With r²SCAN, we obtain for LaPtAl (Pbcm) a states at the Fermi level of 0.62 per eV per atom.
With r2SCAN+rVV10, we obtain for Ag₂K₂Te₃ (Cmcm, orthorhombic) a states at the Fermi level of 0.075 per eV per atom.
Calculations on B2 PtTi with r²SCAN yield a states at the Fermi level of 1.24 per eV per atom.
Calculations on Sn₄Ag₂Na₃ (C2/m, monoclinic) with r²SCAN yield a states at the Fermi level of 0.18 per eV per atom.
Calculations on AgCo₂Y₆ (Immm, orthorhombic) with r²SCAN yield a states at the Fermi level of 1.00 per eV per atom.
Calculations on Sn₃IrMg (C2/m, monoclinic) with r²SCAN yield a states at the Fermi level of 0.32 per eV per atom.
With r2SCAN+rVV10, we obtain for Sn₂AuSb₂ (Pbam, orthorhombic) a states at the Fermi level of 0.43 per eV per atom.
With r²SCAN, we obtain for Zn₅Pd₆Cr (Cmmm, orthorhombic) a states at the Fermi level of 0.25 per eV per atom.
With r²SCAN, we obtain for Y3Ni2Ru (P4/mmm) a states at the Fermi level of 0.51 per eV per atom.
With r²SCAN, we obtain for Zr₄GeP₂ (Cmcm, orthorhombic) a states at the Fermi level of 0.32 per eV per atom.
Calculations on Ru₄DyB₄ (I4₁/acd, tetragonal) with r²SCAN yield a states at the Fermi level of 0.77 per eV per atom.
Calculations on Sc4TeSe2 (Cmcm) with r²SCAN yield a states at the Fermi level of 0.52 per eV per atom.
Calculations on LaRh3BP (Cmcm) with r²SCAN yield a states at the Fermi level of 0.32 per eV per atom.
With r²SCAN, we obtain for Al₁₂VMg₁₆ (R3m, rhombohedral) a states at the Fermi level of 0.33 per eV per atom.
With r²SCAN, we obtain for SnNiCa (C2/m, monoclinic) a states at the Fermi level of 0.55 per eV per atom.
Calculations on Rh₃Si₄ (Pnma, orthorhombic) with r²SCAN yield a states at the Fermi level of 0.12 per eV per atom.
Calculations on Co₂La₅Sb (I4/mcm, tetragonal) with r²SCAN yield a states at the Fermi level of 0.46 per eV per atom.
With r²SCAN, we obtain for Ag₃Te (I4/mmm, tetragonal) a states at the Fermi level of 0.16 per eV per atom.
With r²SCAN, we obtain for Au₅Ag₆Sb (Immm, orthorhombic) a states at the Fermi level of 0.26 per eV per atom.
Calculations on LaScP (P4/nmm) with r²SCAN yield a states at the Fermi level of 0.40 per eV per atom.
Calculations on L12 lanthanum tristannide with r²SCAN yield a states at the Fermi level of 0.71 per eV per atom.
Calculations on Al₃Cu₂IrZrHf₂ (Amm2, orthorhombic) with r²SCAN yield a states at the Fermi level of 0.65 per eV per atom.
With r²SCAN, we obtain for ZnCoFe₂ (P4/mmm, tetragonal) a states at the Fermi level of 0.42 per eV per atom.
With r²SCAN, we obtain for CoHf₄Ge (P4/mcc, tetragonal) a states at the Fermi level of 1.13 per eV per atom.
With r²SCAN, we obtain for Al₃IrLa₂ (R3̄m, rhombohedral) a states at the Fermi level of 0.37 per eV per atom.
With r²SCAN, we obtain for FeB-type CuYb a states at the Fermi level of 0.81 per eV per atom.
Calculations on Nb₅N₆ (P6₃/mcm, hexagonal) with r²SCAN yield a states at the Fermi level of 0.41 per eV per atom.
With r²SCAN, we obtain for Ca3HfNb3N8 (R-3m) a states at the Fermi level of 0.16 per eV per atom.
With r²SCAN, we obtain for ZrFe4Ge2 (Pnnm) a states at the Fermi level of 0.43 per eV per atom.
Calculations on PtRhSc₂ (Fm3̄m, cubic) with r²SCAN yield a states at the Fermi level of 0.54 per eV per atom.
With r²SCAN, we obtain for Al₇Au₄La₃ (C2/m, monoclinic) a states at the Fermi level of 0.38 per eV per atom.
Calculations on Rh₂Ba₂Ge (C2/c, monoclinic) with r²SCAN yield a states at the Fermi level of 0.68 per eV per atom.